Within PBEsol, GeNi₄Pd₄Si₃ [I4mm] is found to have a density of states within about 0.4 eV of the Fermi level of 0.192 states/eV per atom, a shear modulus (Hill average) of 72.28 GPa, a Young's modulus (Hill average) of 193.8 GPa, an elastic constant C11 of 327.8 GPa, an elastic constant C12 of 108.2 GPa and an elastic constant C13 of 152.0 GPa. intermetallic YNiAl₃ [Pnma] (uniaxial strain ∥ [010]: +1.5%) was studied in rSCAN, where its density of states within about 0.4 eV of the Fermi level equals 0.420 states/eV per atom.